Simulation summary

HISS run on near-interfacial V_O defect with one N atom added, a-ZrO2 on a-Al2O3, 0.1 Å into the amorphous Al2O3 from interface 1 (remark: one site in one model; a metastable level in HSE06; the same calculation in HSE06 missed its lab check) finished: transition level above valence band of amorphous ZrO2 (+3/+2) = 1.30 eV, transition level above valence band of amorphous ZrO2 (+2/+1) = 2.53 eV, transition level above valence band of amorphous ZrO2 (+1/0) = 2.18 eV